[DFT (PBEsol)] K1 Se3 Ta1 [Pm-3m]: mass density = 5.896 g cm⁻³, mean distance to the closest neighbouring atom = 2.734 Å, unit-cell edge length a = 5.049 Å, ⟨d⟩ from the Se site to its 2 NNs = 2.524 Å